Crystal	System	Theory	Remark	Transition-state energy referenced to the reactants at infinite separation [eV]	Activation energy from the adsorbed state [eV]	TS energy on the inhibited surface relative to that on the uninhibited surface, each at its best site [eV]
amorphous Si3N4 surface with 4.3 NH2 nm⁻² and 4.3 NH nm⁻²	reaction N-H* + Hf(NO3)4 → N-Hf(NO3)3* + HNO3 at a full inhibitor layer of acetic acid (bound by AcOH + NH2* → C2H3O2* + NH3; 4.3 per nm²), A = 1.16 nm² per cell	optB88-vdW//r2SCAN+rVV10	not checked against measurements; from a constrained structure, not a true saddle; its edge-sharing tetrahedra may be unusually reactive; one patch of a glass that a learned potential made; the slab has a lower form	0.38	1.79	1.20